crystal, symmetry, system, method, remark, result
ZrTiSe3Te, Pm, "neutral Te-on-Ti antisite (next to 6 Se), 24-atom cell, from the pure elements", rev-vdW-DF2, doubtful: it includes the strain energy of another functional's geometry, ΔE_f 4.0 eV
AlFeSi, I4mm, "neutral iron on the aluminum site (Fe_Al), periodic cell with 27 atoms", PBEsol, -, mean outward displacement of first-shell atoms from the defect site -0.009 angstrom; maximum change in position of a host atom 0.241 angstrom